β-gallium(III) oxide, pair made of Fe on the Ga site and Cl on the O site, charge +1, spin 5/2, on the O site with 3 Ga at a mean 1.91 Å and the Ga site with 6 O at a mean 2.00 Å, about C1 symmetry, nucleus: Fe with 5 O at 1.93 to 2.13 Å and 1 Cl at 2.40 Å, part of the defect and with the most spin by PBEsol on HSE06 geometries (remark: transition-metal guests' couplings missed their lab check; the orbital term is left out, and may be large) -> A_iso(⁵⁷Fe) -15.9 MHz, anisotropic ⁵⁷Fe hyperfine coupling constant b (A∥ = a + 2b) -0.15 MHz
O vacancy with added NH near the interface of nitrided SiO2 on the polar faces of 4H-SiC, 0.9 Å deep in nitrided amorphous SiO2, counted from interface 1 (Si face (0001) of 4H-SiC) by HISS (remark: one site in one model; the passivant doesn't stay bonded at the defect; includes a wider rearrangement of the stack; its rebonding leaves an atom further out short of a bond; the same calculation in HSE06 missed its lab check) -> +2/0 CTL referenced to the 4H-SiC VBM 1.20 eV
Ru(C2H5)Cp(CO)2* → Ru(CH3CH)Cp(CO)2* + H* on Ru(10-15) with 4.1 co-adsorbed C2H5 per nm², 1.69 nm² surface supercell by RPBE//rev-vdW-DF2 (remark: it binds differently on the clean surface) -> change in transition-state energy from the clean surface, with both energies relative to the gas 1.60 eV
quartz (silica) (P3_221), pair made of a vacancy on the O sublattice and C on the O site, total magnetic moment 1 μB for q = +3 and 0 μB for q = +2, metastable configuration at q = +2 by DFT (r2SCAN) (remark: one charge is never the lowest (negative U); a lower electronic state was found; the pair isn't bound at some charges; an unsure charge correction) -> configuration-coordinate difference ΔQ between the q = +3 and q = +2 equilibrium geometries 9.26 amu^½ Å, ΔR_max between charge states +3 and +2 1.00 Å
AlN(0001) with a 3:4 ratio of adsorbed F to top-layer Al, Zr atom (bonded to 4 Cl, and to 2 F of the surface) of intact adsorbed ZrCl4, adsorbate coverage of 1.00 per nm² by r²SCAN ΔSCF on r²SCAN+rVV10 geometries (remark: not checked against measurements; the slab has an unscreened polarization field; a bond of the surface opens; less sure for a transition metal in a compound) -> Zr 3d5/2 chemical shift referenced to the zirconium atom bonded to 4 Cl in the free ZrCl4 molecule -0.15 eV, Zr 3d5/2 XPS shift due to initial-state effects, relative to Zr with 4 bonded Cl neighbors in ZrCl4 vapor 0.89 eV, electronic relaxation part of the zirconium 3d5/2 XPS shift, referenced to Zr attached to 4 Cl in ZrCl4 vapour -1.04 eV
baddeleyite-type hafnia, pair made of Nb on the Hf site and In on the Hf site, charge -1, spin 1/2, about C1 symmetry, nucleus: Hf with 7 O at 2.03 to 2.25 Å, 3.42 Å from the atom with the most spin by hybrid DFT (HSE06) (remark: hardly checked against measurements for such a metal; the isotropic part lacks core polarization) -> isotropic hyperfine coupling constant of ¹⁷⁷Hf 23.5 MHz, ¹⁷⁷Hf anisotropic hyperfine parameter b (A∥ = a + 2b) 0.67 MHz
niobium monocarbide (NbC) (Fm-3m), Au diffusing by the vacancy mechanism, substitutional on the Nb site, paired with V_Nb by PBEsol on r²SCAN geometries (remark: not checked against measurements; the ideal crystal is unstable in this method; the host rearranges differently round the pair and the lone vacancy) -> solute–vacancy binding energy (positive = attractive) 1.35 eV
Ni (Fm-3m), in tension along [100], other stresses relaxed by DFT (PBEsol) -> net magnetic moment M per 1-atom cell at tensile strain ε = 12.5% 0.63 μB
reconstructed β-Si3N4(0001) without any termination, one impact of a neutral 25 eV C atom, incident at 90° to the surface plane, undeflected path 1.78 Å from N and 0.46 Å from Si, respectively 0.8 and 1.9 Å beneath the highest host atom, depth positive below that atom, target temperature 0 K by r²SCAN molecular dynamics (remark: one trajectory, not a mean) -> kinetic energy (KE) of the substrate atoms at a simulation time of 20.5 fs 10.18 eV, kinetic energy (KE) of the substrate atoms at a simulation time of 26.3 fs 10.30 eV, kinetic energy (KE) of the substrate atoms at a simulation time of 74.5 fs 9.92 eV, kinetic energy (KE) of the substrate atoms at a simulation time of 171.4 fs 8.73 eV, kinetic energy (KE) of the substrate atoms at a simulation time of 292.5 fs 6.07 eV, kinetic energy (KE) of the substrate atoms at a simulation time of 450.8 fs 4.08 eV
Pt_Si–H complex near the SiO2/Si(001) interface (model 3), 3.4 Å on the silicon side of interface no. 1 by hybrid DFT (HSE06) (remark: one site in one model; shallow levels aren't counted; the passivant doesn't stay bonded at the defect) -> stable charge state q for E_F = E_V (Si) 1 e, thermodynamically stable charge state for E_F at the Si CBM -1 e
amorphous 2:3:1 indium-gallium-zinc oxide, O atom (bonded to 1 In and 2 Ga; 3.78 Å from the defect) at an O vacancy holding one H (charge +1; as H on metal; the missing O was bonded to 2 In and 2 Ga; nearest metals Ga at 1.9 Å, Ga at 2.4 Å, In at 2.4 Å, In at 2.8 Å and In at 3.4 Å) by DFT (r2SCAN) (remark: such values missed their lab check; a learned potential made the glass) -> oxygen-17 quadrupolar coupling C_Q 5.70 MHz, η_Q 0.61
hexafluorobutadiene adsorbed on GaN(0001), with OH on three in four of the top Ga atoms and H2O on the rest, coverage 0.95 per nm², reacted: split into C4H2OF5 (with H2O from the surface, on O) and F (on Ga), 1 C-F bond opened by RPBE-D3//r²SCAN+rVV10 (remark: not checked against measurements; the slab has an unscreened polarization field; the surface is metastable, as it has a lower form; other products may be lower) -> reactive adsorption energy from the gas (negative if exothermic) -2.08 eV